Simulation summary

Task: estimate the PBEsol result for orthorhombic Ti3Zn5 in Pmmm.
Answer: density of states within about 0.2 eV of the Fermi level 0.846 states/eV per atom, spin polarisation near the Fermi level -6.98 % and largest spin moment on one atom 0.180 μB